Calculated properties

| Crystal | Space group | System | Functional | Remark | Result | experimental value |
|---|---|---|---|---|---|---|
| Sc<sub>5</sub>TiW<sub>2</sub>Zn<sub>4</sub> | #107 | - | HSE12s | doubtful: the cell and its end members may not have kept one structure | alloy formation enthalpy from the P4/mmm parent compounds Ti<sub>3</sub>WZn<sub>2</sub> and Sc<sub>3</sub>WZn<sub>2</sub> -21.83 meV atom⁻¹ | - |
| YIr<sub>3</sub>B<sub>2</sub> | #191 | - | r2SCAN-L | - | formation energy per atom -0.68 eV atom⁻¹ | - |
| Cs<sub>2</sub>PbSe<sub>2</sub>O<sub>8</sub> | #166 | - | DD-RSH-CAM | - | computed bandgap energy 7.15 eV | - |
| NaAuPbTe<sub>2</sub> | #13 | - | DFT-r2SCAN | - | formation energy per atom -0.56 eV atom⁻¹ | - |
| AgSn<sub>2</sub>Sb | #160 | - | PET-OMAD-S (machine-learned potential) | - | C44 19.41 GPa; polycrystalline Poisson's ratio ν (Hill average) 0.426; polycrystalline longitudinal elastic wave velocity v<sub>l</sub> 3.072 km/s; v<sub>t</sub> (polycrystal) 1.105 km/s; Debye temperature Θ<sub>D</sub> from the average sound velocity 126.2 K | - |
| Sc<sub>2</sub>CuRh<sub>3</sub>Si<sub>4</sub> | #21 | - | DFT-r2SCAN | - | formation energy per atom -0.94 eV atom⁻¹ | - |
| CeSn<sub>3</sub>O<sub>8</sub> | #221 | - | optPBE-vdW | - | formation energy per atom -2.02 eV atom⁻¹ | - |
| MgSe | P42/mnm | +0.8% biaxial strain in the (100) plane | DFT-r2SCAN | - | ΔE vs. the undeformed cell 0.308 meV atom⁻¹; avg. in-plane stress (+ = tension) 0.256 GPa | - |
| CdEr<sub>3</sub>N | #221 | - | MACE-MPA-0 (machine-learned potential) | - | polycrystalline longitudinal elastic wave velocity v<sub>l</sub> 4.133 km/s; v<sub>t</sub> (polycrystal) 2.414 km/s; Debye temperature Θ<sub>D</sub> from the average sound velocity 285.3 K | - |
| MgCdZn<sub>2</sub>Se<sub>4</sub> | #111 | - | PET-MAD-S 1.6+D3(BJ) (machine-learned potential) | - | atomic volume 24.6 Å3/atom | - |
| rutile-type ruthenium oxide | - | - | HSE12s | without LO-TO splitting | highest optical phonon frequency at Γ 754 1/cm | highest zone-centre phonon = 715 cm⁻¹ (rutile, B2g, highest of Raman-active modes only, Raman scattering) |
| WMo<sub>3</sub> | #12 | - | PET-OMat-S (machine-learned potential) | - | atomic volume 15.9 Å3/atom | - |